{"formula": "HfNb2Cr2N5", "sg": "R3m", "case": "Fe substituting for Cr (site 1 of 2), 1 in 8", "xc": "r2SCAN meta-GGA", "max. atomic spin moment ms [μB]": 3.366}
{"formula": "BaSrCrNbO6", "sg": "F-43m", "xc": "LDA+U", "remark": "not the ground state", "max. atomic spin moment ms [μB]": 2.740}
{"formula": "CrGaSe3", "sg": "Cmc2_1", "xc": "r2SCAN meta-GGA", "max. atomic spin moment ms [μB]": 3.150}
{"formula": "pseudo-hollandite TlCr5Se8", "xc": "DFT (PBEsol)", "remark": "doubtful: it relaxed to a cell whose proportions differ from the given one's by over 8%", "max. atomic spin moment ms [μB]": 2.901}
{"formula": "VSnS4", "sg": "Imma", "xc": "HSE06 hybrid DFT", "max. atomic spin moment ms [μB]": 1.224}
{"formula": "SrH4N2", "sg": "Fddd", "case": "Rb substituting for Sr, 1 in 4", "xc": "LAK", "max. atomic spin moment ms [μB]": 0.122}
{"formula": "Ca4O3F2", "sg": "C2/m", "case": "Cl-on-O substitution (ClO) (6-fold site), substitution level 1/9", "xc": "r2SCAN meta-GGA", "max. atomic spin moment ms [μB]": 0.044}
{"formula": "CsYMnBr6", "sg": "P312", "case": "(11-20) face, film 14.0 angstroms in thickness", "xc": "DFT-LDA", "max. atomic spin moment ms [μB]": 4.322}
{"formula": "Mn2GeI6", "sg": "P-31m", "xc": "DFT-LDA", "remark": "not the ground state", "max. atomic spin moment ms [μB]": 4.283}
{"formula": "AgMnO2", "sg": "C2/m", "case": "(100) surface, 10.7 Å film", "xc": "DFT (PBEsol)", "remark": "not the ground state", "max. atomic spin moment ms [μB]": 3.330}
{"formula": "MnAlSi", "sg": "I4mm", "case": "(110) surface, 4.2 Å film", "xc": "vdW-DF-C09", "max. atomic spin moment ms [μB]": 2.044}
{"formula": "NaLiMgCoF6", "sg": "R3", "xc": "mBEEF", "remark": "doubtful: the cell isn't fully relaxed", "max. atomic spin moment ms [μB]": 2.754}
{"formula": "CuMn4GaSe8", "sg": "I-4m2", "xc": "HISS", "max. atomic spin moment ms [μB]": 4.373}
{"formula": "Al4CO4", "sg": "Cmc21", "case": "Nb substituting for Al (site 3 of 3), 6.25% Nb", "xc": "r2SCAN meta-GGA", "remark": "doubtful: differences from other cells or methods may come from unequal k-meshes, smearings or other settings", "max. atomic spin moment ms [μB]": 0.856}
{"formula": "Ba3MnSn2O9", "sg": "P-3m1", "xc": "PBEsol+U", "max. atomic spin moment ms [μB]": 3.031}
{"formula": "SrCrMn2F8", "sg": "Cmmm", "case": "(100) face, film 10.5 angstroms in thickness", "xc": "HISS", "remark": "not the ground state", "max. atomic spin moment ms [μB]": 4.496}